DFT results

formula  symmetry  case  method  remark  result
ordered CdS₀.₆Te₀.₄  Cm  point defect As_{S} (site 2 of 3), site fraction 1/9  HISS  doubtful: the k-mesh, or the interpolation on it, may be too coarse  net spin moment of the cell 0.000 μB
SrNb₂O₆  C2/m  point defect Cl_{O} (site 1 of 3), site fraction 1/18  DFT (LDA)  -  net spin moment of the cell 1 μB; largest spin moment on one atom 0.620 μB
Ba₂V₃O₉  P2₁  point defect Rh_{V} (site 2 of 3), site fraction 1/6  AM05  -  net spin moment of the cell 2 μB; largest spin moment on one atom 0.815 μB
Mg2Co3CuO8  R3m  neutral Cu-on-Mg antisite (4-fold site), 28-atom cell  DFT (r2SCAN)  -  net spin moment of the cell 5 μB; largest spin moment on one atom 0.579 μB